Simulation summary

At the RPBE on r2SCAN geometries level, Ag on Nb's site in amorphous Ni60Nb40 (mean over sites) (remark: not checked against measurements; a learned potential made the glass; only 2 sites gave a value; sites were chosen for an easy hop of the host's atom) shows a binding energy of the solute–V_Nb pair at neighbouring sites (positive = bound) of -0.03 eV and a hopping barrier to a neighbouring vacant Nb site of 0.69 eV. At the PBEsol on r2SCAN geometries level, Nb-site Ag in amorphous NbN (mean over sites) (remark: not checked against measurements; a learned potential made the glass; only 2 sites gave a value; sites were chosen for an easy hop of the host's atom) shows a binding energy of the solute–V_Nb pair at neighbouring sites (positive = bound) of 0.14 eV. According to RPBE on r2SCAN geometries, Au on Nb's site in amorphous Ni60Nb40 (mean over sites) (remark: not checked against measurements; a learned potential made the glass; only 2 sites gave a value; sites were chosen for an easy hop of the host's atom) has a binding energy of the solute–V_Nb pair at neighbouring sites (positive = bound) of -0.05 eV and a hopping barrier to a neighbouring vacant Nb site of 0.86 eV. At the r²SCAN level, Mg on Nb's site in amorphous NbN (mean over sites) (remark: not checked against measurements; a learned potential made the glass; only 2 sites gave a value; sites were chosen for an easy hop of the host's atom) shows a binding energy of the solute–V_Nb pair at neighbouring sites (positive = bound) of 0.13 eV, a hopping barrier to a neighbouring vacant Nb site of 0.74 eV and a difference in vacancy-mediated diffusion activation energy from Nb self-diffusion, taken as barrier difference less vacancy binding energy of -1.60 eV.